Computed values

Task: estimate the PBEsol result for IrPt (space group R-3m).
Answer: density of states within about 0.4 eV of the Fermi level 1.247 states/eV per atom

Q: What does rVV10 give for Cd2TeSe (space group P4mm)?
A: The density of states within about 0.4 eV of the Fermi level is 0.204 states/eV per atom.

Q: What does PBE give for Ru2CoNiSi8 (space group P4mm) (pressurized to 3 GPa)?
A: The density of states within about 0.4 eV of the Fermi level is 0.402 states/eV per atom.

Task: estimate the PBEsol result for ScCo4Al8 (space group I4/mmm).
Answer: density of states within about 0.4 eV of the Fermi level 0.649 states/eV per atom

Task: estimate the LDA result for AlB5As6 (space group Amm2) (at 2 GPa) (remark: doubtful).
Answer: density of states within about 0.4 eV of the Fermi level 0.098 states/eV per atom

Task: estimate the PBEsol result for ScTaAl2 (space group Pmn21).
Answer: density of states within about 0.4 eV of the Fermi level 0.656 states/eV per atom

Task: estimate the r²SCAN result for tungsten triselenide (space group P6/mmm).
Answer: density of states within about 0.4 eV of the Fermi level 0.656 states/eV per atom

Task: estimate the LDA result for Sb7GaAs8 (space group Pm).
Answer: density of states within about 0.4 eV of the Fermi level 0.282 states/eV per atom

Task: estimate the PBEsol result for Au3Ag5Sn8 (space group Pm).
Answer: density of states within about 0.4 eV of the Fermi level 0.345 states/eV per atom

Task: estimate the r²SCAN result for HfZrN2 (space group P-6m2) (+3% (0001) biaxial strain).
Answer: density of states within about 0.4 eV of the Fermi level 0.225 states/eV per atom

Q: What does PBE give for HfVO4 (space group Pmc2_1)?
A: The density of states within about 0.4 eV of the Fermi level is 0.188 states/eV per atom, the spin polarisation near the Fermi level is 88.18 % and the largest spin moment on one atom is 1.144 μB.

Task: estimate the r²SCAN result for W3Mo2Si10 (space group Fmmm) (+4.5% uniaxial strain along [100], other dimensions held).
Answer: density of states within about 0.4 eV of the Fermi level 0.101 states/eV per atom

Q: What does r²SCAN give for WMo7N8 (space group P3m1) (+1% biaxial strain in the (0001) plane)?
A: The density of states within about 0.4 eV of the Fermi level is 0.353 states/eV per atom, the energy relative to the unstrained cell is 3.764 meV/atom and the mean in-plane stress, positive in tension is 5.898 GPa.

Task: estimate the optB88-vdW result for Zr2Pt3S2Se8 (space group P-3m1) (+1.2% uniaxial strain along [11-20]).
Answer: density of states within about 0.4 eV of the Fermi level 0.188 states/eV per atom

Q: What does PBEsol give for Ag2Sb8O21 (space group C2/m)?
A: The density of states within about 0.4 eV of the Fermi level is 0.159 states/eV per atom.

Task: estimate the LDA result for TaAl5 (space group R-3c).
Answer: density of states within about 0.4 eV of the Fermi level 0.270 states/eV per atom